Calculated properties

harmonic transition-state theory on optB88-vdW//rev-vdW-DF2 predicts that the reaction Ir(hfac)(CO)2* → Ir(CO)2* + hfac* on Ir(111) precovered with 11.2 Al per nm² (1.61 nm² cell, hfac: hexafluoroacetylacetonate) (remark: the same calculation in rev-vdW-DF2 missed its lab check on clean surfaces' barriers; the surface itself rearranges; it may split as it lands; the search may have missed a lower arrangement of the layer; the saddle is mainly another motion than the bond's breaking; may be too fast, as any rise to the separated fragments isn't counted; further bonds break past the saddle) has a log10 of the forward rate constant in s⁻¹ at 200 °C of 11.3, a log10 of the forward rate constant in s⁻¹ at 300 °C of 11.5 and a log10 of the forward rate constant in s⁻¹ at 400 °C of 11.7.